formula; space group; functional; result
magnesium cobalt oxide (MgCo3O6); C2/m, #12; r2SCAN+U; "largest atomic moment 1.04 μB; magnetisation 0.00 T; lead of parallel spins over the best other order -6 meV per magnetic atom"
lithium manganese nitride (LiMnN); P4/nmm, #129; r2SCAN; net moment 0.0 μB per atom